Calculated properties

Q: What does optB88-vdW//rev-vdW-DF2 give for the reaction Ru(dmpd)2* → Ru(CH3C(CH)CHC(CH2)CH3)(dmpd)* + H* on Ru(10-15) precovered with 5.9 NH per nm² (1.69 nm² cell, dmpd: 2,4-dimethylpentadienyl) (remark: the same calculation in rev-vdW-DF2 missed its lab check on clean surfaces' barriers; the layer rearranges into a higher form than its reference, and a lower one may exist; the search may have missed a lower arrangement of the layer; it binds differently on the clean surface)?
A: The transition-state destabilization relative to the clean surface, both energies referenced to the gas (positive = less stable) is 3.04 eV.

Q: What does RPBE//rev-vdW-DF2 give for the reaction ScCp2Cl(g) + 5 Al(CH3)3(g) + 1/2 H2(g) → Al3Sc(s) + AlCp(g) + AlCl(g) + CpH(g) + 15 CH3(g) (remark: this method missed its lab check, putting depositions too far uphill)?
A: The ZPE-uncorrected reaction energy (electronic energies only) is 28.20 eV, the reaction Gibbs energy at 200 °C with all gaseous species at partial pressures of 1 bar is 19.57 eV, the reaction Gibbs energy at 300 °C with all gaseous species at partial pressures of 1 bar is 18.04 eV and the reaction Gibbs energy at 400 °C with all gaseous species at partial pressures of 1 bar is 16.54 eV.